First-principles data

- bare W(110) versus amorphous SiO2 with 4.1 OH per nm², initial uptake of triisobutylaluminium with no inhibitor, precursor at 10 Pa: transition-state theory on optB88-vdW//r2SCAN+rVV10 (no better than guessing on published processes) (remark: r2SCAN+rVV10 missed its lab check on sticking probabilities; first steps on ideal surfaces, not a film's selectivity; one patch of a glass that a learned potential made; the slab has a lower form; this approach missed its lab check on selectivity; uptake on W(110) may be too high) log10[uptake rate on W(110) / uptake rate on SiO$_{2}$] at 150 °C 0.0, log10[uptake rate on W(110) / uptake rate on SiO$_{2}$] at 250 °C 0.0, log10[uptake rate on W(110) / uptake rate on SiO$_{2}$] at 350 °C 0.0